DFT results

Calculations on a scandium dopant on a gallium site next to the nitrogen self-interstitial in wurtzite GaN (charge +2, spin 1/2, about Cs symmetry, nucleus: Ga with 4 N at 1.92 to 1.97 Å, 4.68 Å from the atom with the most spin, mean of 2 alike) with r2SCAN on HSE06 geometries (remark: the sign means little, as η is near 1) yield an e²qQ/h for ⁶⁹Ga of -9.84 MHz.